Calculated properties

1. a-InGaZnO4 functionalized with OH at 6.9 groups/nm², Al atom (in AlCl; bonded to Cl, and to 3 O of the surface) of the adsorbed product of the step O-H* + O-AlCl2* → (O)2AlCl* + HCl (earlier: AlCl3 monomer binds at O-H and loses Cl as HCl), adsorbate coverage of 0.86 per nm²: r²SCAN+rVV10 (remark: one small patch, and a learned potential made the glass; the surface is metastable, as it has a lower form; the product may have lower forms) bond length Al-Cl 2.16 Å, shortest bond length Al-O (to the surface) 1.73 Å, longest bond length Al-O (to the surface) 1.80 Å, height above the adsorbate-free surface's top heavy atom -0.1 Å